Simulation summary

Task: estimate the r2SCAN+rVV10 result for the reaction In(CH3)2* → InCH3* + CH3* (decomposition of an adsorbed fragment; the group's CH3 moves to a surface Al atom that is three or more bonds from its site, and its In atom bonds to a surface N atom that is two bonds from its site) at two bonded surface atoms (Al-H and N-In(CH3)2) on otherwise clean AlN(10-10) (1.23 nm² cell).
Answer: d_C–Al (newly formed bond, final state) 2.00 angstrom and d_In–N (newly formed bond, final state) 2.44 angstrom